Computed values

- trigonal Hg5MoSe2 (P-3m1): r2SCAN+rVV10 density 10.83 g/cc, atomisation energy per atom 2.16 eV atom⁻¹, density of states at the Fermi level 0.168 per eV per atom
- Cs2HgO2 (I4/mmm): r²SCAN density 5.82 g/cc, decomposition energy (negative if stable) -238 meV/atom, atomisation energy per atom 2.66 eV atom⁻¹
- Tl2PbSb (P4/nmm): PET-OMAD, quasi-harmonic to first order (on a structure that the potential relaxed and DFT didn't) mean Grüneisen constant at 300 K using a machine-learned force field 1.98
- Hg(SCN)Cl (Pnma): r2SCAN+rVV10 minimum optical vibrational frequency 23 cm^-1, top of the phonon spectrum at Γ with the LO–TO correction applied 2149 cm^-1, total bandwidth of hyperbolic dispersion 136 cm^-1, frequency of the softest polar mode 30 cm^-1
- hexagonal Ga2Yb (P6_3/mmc): phonons alone in PBEsol, at 300 K electronic mean free path ℓ at T = 300 K 20.7 nm
- tetragonal BeCuPdMg (P4/nmm): GGA-PBEsol computed E_gap 0.0 eV
- monoclinic WLi4O5 (Cm): r2SCAN+U decomposition energy (negative if stable) 13 meV/atom
- monoclinic Pb2Cs3F7 (C2/c): HSE computed minimum direct band gap 4.71 eV, computed band-gap energy (incl. SOC) 3.94 eV
- tetragonal In2Mg4Cs2P3 (I4/mmm), wavelength: 633, thickness: 10: r²SCAN b* 37, chroma 43, solar-weighted absorptance of a planar surface 51 %, luminous transmittance T_lum at a film thickness of 10 nm 86 %, hyperbolic window width ΔE 1.89 eV
- rhombohedral NbBiS2 (R3m): GGA-PBEsol density 7.13 g/cc, density of states at the Fermi level 0.44 per eV per atom
- monoclinic RuAsSe (P2_1/c): r2SCAN+rVV10 with independent particles and HSE06's gap IPA optical dielectric constant 16.70, spread in the absorption edge across light polarizations 0.22 eV, α(589 nm) 23.58 per μm
- tetragonal NbCuLi2S4 (P-42m): r²SCAN density 2.46 g/cc, decomposition energy (negative if stable) 30 meV/atom, atomisation energy per atom 4.27 eV atom⁻¹